Computed values

formula; symmetry; system; theory; surface energy [J m-2]
Ta3O6N; Cm; (001) facet; DFT (r2SCAN); 1.0
stannite CZSiS; I-42m; (105) facet; DFT (r2SCAN); 0.6
AuCu3-type NdPt3; -; (210) facet; DFT (LDA); 1.8
Ag2CdGeTe4; I-4; (101) facet; r2SCAN+rVV10; 0.4
Pt9Ag17Ge; R3m; (10-17) surface; DFT (r2SCAN); 1.2
perovskite holmium scandium oxide; -; (021) facet; DFT (r2SCAN); 1.6
Sc2BiSe; P-6m2; (10-12) surface; r2SCAN+rVV10; 1.0
LaNi2Al5; Immm; (103) facet, no spin; DFT (r2SCAN); 1.4